Simulation summary

At the harmonic transition-state theory on RPBE//rev-vdW-DF2 level, AlH3Cl* dissociation to AlH3* + Cl* at the (110) surface of molybdenum (remark: a bond is so stretched that an adsorbate may be little more than its pieces) shows a log10 of the forward rate constant in s⁻¹ (200 °C) of 6.3, a log10 of the forward rate constant in s⁻¹ (300 °C) of 7.3 and a log10 of the forward rate constant in s⁻¹ (400 °C) of 8.0.
At the harmonic transition-state theory on RPBE//rev-vdW-DF2 level, the reaction Ru(CH2CHCHCH2)(PhEt)* → Ru(CH2CHCHCH2)* + PhEt* on Ru(10-11) (PhEt: ethylbenzene) (remark: the barrier may be too low, as DFT didn't follow the whole path; the barrier may be far too high, as the path may not begin at the reactant's lowest pose) shows a log10 of the forward rate constant in s⁻¹ (200 °C) of 7.8, a log10 of the forward rate constant in s⁻¹ (300 °C) of 8.6, a log10 of the forward rate constant in s⁻¹ (400 °C) of 9.2, a log10 of the backward rate constant in s⁻¹ (300 °C, per site at unit coverages) of 5.5 and a log10 of the reaction probability per collision from the gas (300 °C) of 0.0.